DFT results

r2SCAN gives the (10-10) surface plane of gamma-Ni31Si12 (top layer Ni, then Ni2Si) a γ_surf of 2.2 J m-2.

r2SCAN gives the (02-21) surface plane of delafossite LaCuO2 (top layer a half-occupied layer of La, then O) a γ_surf of 0.9 J m-2.

HSE06 gives a fluorine antisite on the sulfur site in F1 S2 Sb1 Sr1 (No. 2) (site 2i at 0.22 0.96 0.19) (remark: further charges may be stable) a (+/-) charge transition level above the VBM of 1.89 eV and a (+/-) charge transition level below the CBM of 0.17 eV.

HSE06 predicts that zirconium substituting for yttrium in YGaS3 (yttrium gallium sulfide) (No. 40) (remark: further charges may be stable) has a (+/0) charge transition level above the VBM of 2.17 eV and a (+/0) charge transition level below the CBM of 0.67 eV.

r2SCAN with HSE06 band edges predicts that an aluminum antisite on the phosphorus site in Sr3Al2P4 (strontium aluminum phosphide) (No. 15) (site 8f at 0.12 0.32 0.02, in the growth that favours it most) has an E_form (E_F at midgap) of 2.22 eV.

r2SCAN with HSE06 band edges gives Cd vacancy in BeCdGe2P4 (I-4) (remark: further charges may be stable) a no. of unpaired electrons for defect charge +1 of 1, a no. of unpaired electrons for defect charge 0 of 0.00 and a no. of unpaired electrons for defect charge -2 of 0.00.

r2SCAN predicts that the (001) surface plane of BaY2ZnO5 (barium yttrium zinc oxide) (No. 62) (top layer BaO, then Y) has a surface LUMO depth below the bulk conduction band minimum of 0.81 eV and a half the trace of the surface stress tensor (tensile positive) of -0.8 N/m.

r2SCAN with HSE06 band edges gives magnesium substituting for aluminum in Al1 B6 O18 Sr6 Y1 (No. 148) (in the growth that favours it most) (remark: further charges may be stable) a formation energy in the 0 charge state with the Fermi level at the valence band maximum of 0.82 eV and a formation energy in the -1 charge state with the Fermi level at the valence band maximum of 2.25 eV.

r2SCAN+rVV10 with HSE06 band edges gives magnesium substituting for indium in InGa2Sb3 (indium gallium antimonide) (No. 9) (in the growth that favours it most) an E_form (E_F at midgap) of 0.29 eV.

r2SCAN with HSE06 band edges predicts that nitrogen substituting for oxygen in PbSb2O6-type CaSb2O6 (No. 162) (in the growth that favours it most) (remark: further charges may be stable) has an E_form (E_F at midgap) of 3.52 eV.

PBE0 predicts that the phosphorus-nitrogen pair (P_Si–N_O) in hafnon (HfSiO4) (remark: N_O–P_Si(-4) has rearranged away from the named sites; some electrons of N_O–P_Si(-4) may be the host's own; some electrons of P_Si(-3) may be the host's own) has a binding energy (> 0 is attractive) for N_O^- + P_Si^3- -> (N_O-P_Si)^4- of -0.55 eV.

r2SCAN predicts that a dilute Al solute in Mn2CoSn (Imm2) (remark: it replaces Sn; with a chemical potential of 0.0 eV for the replaced atom) has a dissolution energy from the elemental solute of -0.85 eV.